Computed values

trigonal HfSiC2 (space group No. 156) by DFT-PBEsol → mean electron mass 0.34 electron masses
delafossite CuGaO2 (space group R-3m) by DFT-PBEsol → mean electron mass 0.47 electron masses